We ran r2SCAN on Y2Ga3Ge (No. 25) and found that its absorption of a small sphere in water (400 to 700 nm) is 14 μm²/μm³ and its absorption of a small sphere in water (700 to 1350 nm) is 3.4 μm²/μm³.

When Y2PdGa10 (No. 139) is calculated with r2SCAN, the absorption of a small sphere in water (400 to 700 nm) is 10 μm²/μm³ and the absorption of a small sphere in water (700 to 1350 nm) is 3.6 μm²/μm³.

We ran r2SCAN on Pt5Cu4Zn (No. 123) and found that its absorption of a small sphere in water (400 to 700 nm) is 18 μm²/μm³ and its absorption of a small sphere in water (700 to 1350 nm) is 4.2 μm²/μm³.

When Cu6AuSn (No. 187) is calculated with r2SCAN, the absorption of a small sphere in water (400 to 700 nm) is 21 μm²/μm³ and the absorption of a small sphere in water (700 to 1350 nm) is 2.1 μm²/μm³.

When Zr5Pb3P (No. 193) is calculated with r2SCAN, the absorption of a small sphere in water (400 to 700 nm) is 13 μm²/μm³ and the absorption of a small sphere in water (700 to 1350 nm) is 4.7 μm²/μm³.

We ran r2SCAN on YNiZnSi2 (No. 119) and found that its absorption of a small sphere in water (400 to 700 nm) is 14 μm²/μm³ and its absorption of a small sphere in water (700 to 1350 nm) is 5.2 μm²/μm³.

We ran r2SCAN on Fe3PtN (Pm-3m) and found that its absorption of a small sphere in water (400 to 700 nm) is 13 μm²/μm³ and its absorption of a small sphere in water (700 to 1350 nm) is 5.5 μm²/μm³.

We ran r2SCAN on ScAgGa2 (Pnma) and found that its absorption of a small sphere in water (400 to 700 nm) is 11 μm²/μm³ and its absorption of a small sphere in water (700 to 1350 nm) is 3.2 μm²/μm³.

We ran r2SCAN on Fe2NiB2 (P4/mbm) and found that its absorption of a small sphere in water (400 to 700 nm) is 14 μm²/μm³ and its absorption of a small sphere in water (700 to 1350 nm) is 5.3 μm²/μm³.

When TbAl3 (R-3m) is calculated with r2SCAN, the absorption of a small sphere in water (400 to 700 nm) is 10 μm²/μm³ and the absorption of a small sphere in water (700 to 1350 nm) is 4.2 μm²/μm³.

When Ba2Pd5Sn4 (No. 69) is calculated with r2SCAN, the absorption of a small sphere in water (400 to 700 nm) is 23 μm²/μm³ and the absorption of a small sphere in water (700 to 1350 nm) is 8.3 μm²/μm³.

When LaIr2Si2 (P4/nmm) is calculated with r2SCAN, the absorption of a small sphere in water (400 to 700 nm) is 17 μm²/μm³ and the absorption of a small sphere in water (700 to 1350 nm) is 5.8 μm²/μm³.

When La2YZrO (No. 123) is calculated with r2SCAN+rVV10, the absorption of a small sphere in water (400 to 700 nm) is 19 μm²/μm³ and the absorption of a small sphere in water (700 to 1350 nm) is 4.1 μm²/μm³.

When MnRhIrGa (No. 216) is calculated with r2SCAN, the absorption of a small sphere in water (400 to 700 nm) is 12 μm²/μm³ and the absorption of a small sphere in water (700 to 1350 nm) is 5.6 μm²/μm³.

When VMnRh4Ga2 (No. 123) is calculated with r2SCAN, the absorption of a small sphere in water (400 to 700 nm) is 11 μm²/μm³ and the absorption of a small sphere in water (700 to 1350 nm) is 4.0 μm²/μm³.

When Ba4IrGa3 (Pmm2) is calculated with r2SCAN, the absorption of a small sphere in water (400 to 700 nm) is 21 μm²/μm³ and the absorption of a small sphere in water (700 to 1350 nm) is 7.1 μm²/μm³.

When Y2NiAu (No. 38) is calculated with r2SCAN, the absorption of a small sphere in water (400 to 700 nm) is 23 μm²/μm³ and the absorption of a small sphere in water (700 to 1350 nm) is 6.1 μm²/μm³.

We ran r2SCAN on PdCuZnIn (No. 216) and found that its absorption of a small sphere in water (400 to 700 nm) is 28 μm²/μm³ and its absorption of a small sphere in water (700 to 1350 nm) is 0.81 μm²/μm³.

We ran r2SCAN on Rh4IrPt7 (P-3m1) and found that its absorption of a small sphere in water (400 to 700 nm) is 8.1 μm²/μm³ and its absorption of a small sphere in water (700 to 1350 nm) is 1.5 μm²/μm³.

When Ca2LaZn2In2 (No. 166) is calculated with r2SCAN, the absorption of a small sphere in water (400 to 700 nm) is 21 μm²/μm³ and the absorption of a small sphere in water (700 to 1350 nm) is 5.0 μm²/μm³.

We ran r2SCAN on Mo2Ru5SiB2 (P4/mbm) and found that its absorption of a small sphere in water (400 to 700 nm) is 8.7 μm²/μm³ and its absorption of a small sphere in water (700 to 1350 nm) is 2.8 μm²/μm³.

When Y6Mg23S (Fm-3m) is calculated with r2SCAN, the absorption of a small sphere in water (400 to 700 nm) is 14 μm²/μm³ and the absorption of a small sphere in water (700 to 1350 nm) is 3.8 μm²/μm³.

When Tc3NiP4 (No. 6) is calculated with r2SCAN, the absorption of a small sphere in water (400 to 700 nm) is 10 μm²/μm³ and the absorption of a small sphere in water (700 to 1350 nm) is 3.2 μm²/μm³.

When CaGaGe (No. 194) is calculated with r2SCAN, the absorption of a small sphere in water (400 to 700 nm) is 13 μm²/μm³ and the absorption of a small sphere in water (700 to 1350 nm) is 2.2 μm²/μm³.

When Mg2Ir2Sn (C2/c) is calculated with r2SCAN, the absorption of a small sphere in water (400 to 700 nm) is 14 μm²/μm³ and the absorption of a small sphere in water (700 to 1350 nm) is 5.2 μm²/μm³.

When ordered Cu3Sn0.5Ge0.5 (No. 187) is calculated with r2SCAN, the absorption of a small sphere in water (400 to 700 nm) is 17 μm²/μm³ and the absorption of a small sphere in water (700 to 1350 nm) is 5.1 μm²/μm³.

We ran r2SCAN on Sc5Se6 (No. 12) and found that its absorption of a small sphere in water (400 to 700 nm) is 7.6 μm²/μm³ and its absorption of a small sphere in water (700 to 1350 nm) is 26 μm²/μm³.

We ran r2SCAN on ordered MgGa2.5Al0.5 (No. 55) and found that its absorption of a small sphere in water (400 to 700 nm) is 4.0 μm²/μm³ and its absorption of a small sphere in water (700 to 1350 nm) is 0.93 μm²/μm³.

When AgAu14Sn (No. 123) is calculated with r2SCAN, the absorption of a small sphere in water (400 to 700 nm) is 27 μm²/μm³ and the absorption of a small sphere in water (700 to 1350 nm) is 1.8 μm²/μm³.

We ran r2SCAN on Rh3AgZn4 (No. 123) and found that its absorption of a small sphere in water (400 to 700 nm) is 19 μm²/μm³ and its absorption of a small sphere in water (700 to 1350 nm) is 6.3 μm²/μm³.

When Sc6BiAs3P2 (No. 12) is calculated with r2SCAN, the absorption of a small sphere in water (400 to 700 nm) is 12 μm²/μm³ and the absorption of a small sphere in water (700 to 1350 nm) is 4.5 μm²/μm³.

When TiWP (No. 189) is calculated with r2SCAN, the absorption of a small sphere in water (400 to 700 nm) is 9.0 μm²/μm³ and the absorption of a small sphere in water (700 to 1350 nm) is 3.6 μm²/μm³.